Calculated properties

Task: estimate the HSE06 result for the (110) facet of WPt5Cu4 (P4/mmm, tetragonal) (7.8-Å-thick slab).
Answer: work function φ 5.03 eV

Q: What does r²SCAN give for a (010)-oriented film of manganese orthogermanate (thickness ~14 Å, Co replacing the outermost Mn atoms)?
A: The IP is 4.80 eV.

Task: estimate the r²SCAN result for RhPt2ZnO6 (Cmmm).
Answer: electronic density of states near the Fermi level (within about 0.4 eV) 0.206 states/eV per atom, spin polarisation of the electronic states near the Fermi level -54.38 % and maximum spin magnetic moment on a single atom 0.315 μ_B

Task: estimate the rMS-RPBEl result for alpha-MoB2 (P6/mmm).
Answer: electronic density of states near the Fermi level (within about 0.4 eV) 0.480 states/eV per atom

Q: What does PBEsol give for BaCuSn3 (I4mm, tetragonal)?
A: The frequency of the lowest Γ-point optical mode (negative values denote imaginary frequencies) is 66.44 1/cm.

Q: What does HSE06 give for the (010) facet of CuGe2P3 (Cc, monoclinic) (11.3-Å-thick slab)?
A: The EA is 4.69 eV.

Q: What does r²SCAN give for a lead substitutional on nickel in nickel oxide (R-3m, rhombohedral) (1-in-14 replacement)?
A: The M_tot per cell is 2 μ_B and the maximum spin magnetic moment on a single atom is 1.606 μ_B.

Q: What does PBEsol give for LiCl2 (P-1)?
A: The E_f is -1.27 eV per atom.

Task: estimate the r²SCAN result for a (110)-oriented film of Ba3Ag5 (thickness ~9 Å, Ca replacing the outermost Ba atoms).
Answer: work function φ 2.92 eV

Task: estimate the HSE06 result for the (100) facet of Y5Bi4Se (I4/m, tetragonal) (9.7-Å-thick slab) (remark: doubtful: it includes the strain energy of another functional's geometry).
Answer: E_surf 0.74 J/m2

Q: What does PBEsol give for a neutral lanthanum-site vacancy in LaBiO3 (P2_1/c, monoclinic) (40-atom supercell)?
A: The theoretical largest gap near EF is 0.913 eV and the theoretical HOMO-LUMO gap is 0.140 eV.

Task: estimate the HISS result for Sr2CoTcO6 (I4/m, tetragonal) (remark: not the ground state).
Answer: total magnetic moment per atom 0.20 μB/atom

Task: estimate the HSE06 result for a neutral hydrogen interstitial in MgIn4Ga4 (I4/mmm, tetragonal) (vs. pure elements, 27 atoms/cell) (remark: doubtful: it includes the strain energy of another functional's geometry).
Answer: E_form 1.27 eV

Q: What does r²SCAN give for a chlorine substitutional on tellurium in CaYCuSTe2 (Cmcm, orthorhombic) (1-in-12 replacement)?
A: The theoretical largest gap near EF is 0.835 eV and the theoretical HOMO-LUMO gap is 0.000 eV.

Task: estimate the MACE-MPA-0 (machine-learned potential) result for a neutral sulfur-site vacancy (site 4 of 5) in ordered Hg0.6Zn0.4S (Cm, monoclinic) (vs. pure elements, 30 atoms/cell).
Answer: E_form 1.22 eV

Task: estimate the vdW-DF2 result for the (100) facet of CaAgAsO4 (I-4, tetragonal) (5.6-Å-thick slab).
Answer: IP 6.58 eV

Q: What does HSE06 give for the (11-20) facet of Ru2RhCoAl4 (R3m, rhombohedral) (4.2-Å-thick slab)?
A: The electronic density of states near the Fermi level (within about 0.2 eV) is 0.393 states/eV per atom, the spin polarisation of the electronic states near the Fermi level is -14.04 % and the maximum spin magnetic moment on a single atom is 1.928 μ_B.

Task: estimate the PBEsol result for a neutral nitrogen-site vacancy (site 1 of 4) in Ti4NbCN4 (R3m, rhombohedral) (40-atom supercell).
Answer: electronic density of states near the Fermi level (within about 0.4 eV) 0.376 states/eV per atom

Task: estimate the r²SCAN result for the (110) facet of AgCu2Al (P4mm, tetragonal) (6.5-Å-thick slab) (remark: doubtful: the k-mesh, or the interpolation on it, may be too coarse).
Answer: work function φ 4.67 eV

Q: What does r²SCAN give for the (001) facet of Ti2ZnO (Cmcm, orthorhombic) (4.1-Å-thick slab)?
A: The work function φ is 3.53 eV.

Q: What does HSE06 give for the (001) surface of NaRuBi2O6 (P21/c) (16.0 Å film) (remark: not the ground state)?
A: The theoretical VBM–CBM gap is 1.51 eV.

Task: estimate the LDA result for the (11-20) surface of Pb2CdSnSe4 (R3m) (6.3 Å film).
Answer: IP 4.92 eV

Task: estimate the optPBE-vdW result for the (100) surface of Pd2AuAg2In2 (C2/m) (13.7 Å film).
Answer: theoretical VBM–CBM gap 0.00 eV

Task: estimate the HSE06 result for MnWIr6 (P-6m2) (remark: not the ground state).
Answer: B0 341 GPa

Task: estimate the PBEsol+DMFT result for a neutral Zr-on-Ti antisite in ZrTiTe4 (P2/m) (24-atom cell).
Answer: largest screened d-shell local moment in the paramagnetic phase 0.117 μ_B and max. instantaneous d moment 1.543 μ_B

Task: estimate the PBEsol result for a neutral zirconium-site vacancy (site 1 of 2) in Zr2TiGeO8 (Imm2, orthorhombic) (36-atom supercell) (remark: doubtful: the moment doesn't fit the electron count, so bands are partly filled on this k-mesh).
Answer: M_tot per cell 3.269 μ_B and maximum spin magnetic moment on a single atom 0.911 μ_B

Q: What does r²SCAN give for the (10-10) facet of hexagonal Ti3Sn (15.2-Å-thick slab)?
A: The electronic density of states near the Fermi level (within about 0.2 eV) is 1.215 states/eV per atom.

Task: estimate the r²SCAN result for a bismuth substitutional on tellurium (site 1 of 5) in Pb7HgTe8 (Pmmm, orthorhombic) (1-in-16 replacement).
Answer: lattice parameter a 4.568 Å, length of lattice vector b 6.494 Å, cell length c 18.31 Å, mean dopant–neighbour distance over the 6 closest atoms 3.216 Å and relative change in mean atomic volume -0.402 %

Q: What does r2SCAN+rVV10 give for a selenium substitutional on iodine (site 3 of 3) in W2O3I4 (P-1, triclinic) (1-in-16 replacement)?
A: The lattice parameter a is 7.478 Å, the length of lattice vector b is 8.388 Å, the mean separation between the doped site and its nearest neighbour (NN) is 2.301 Å and the relative change in mean atomic volume is -0.920 %.

Q: What does r²SCAN give for zinc thiogallate (P-42m, tetragonal)?
A: The lattice parameter a is 5.190 Å and the cell length c is 5.384 Å.

In the lab, BiI3 (R-3) shows a formation enthalpy of -151 kJ/mol (298 K).
Q: What does SCAN+rVV10 give for rhombohedral bismuth triiodide?
A: The E_f is -0.69 eV per atom.

Q: What does PBEsol give for a neutral Al vacancy (site 4 of 5) in Ca2AgAl7 (P4mm) (40-atom cell)?
A: The electronic density of states near the Fermi level (within about 0.4 eV) is 0.314 states/eV per atom.